DFT results

CaGe6N8 [Imm2, orthorhombic] was studied in DFT-PBE (remark: doubtful), where its mean electron mass equals 0.72 m_e.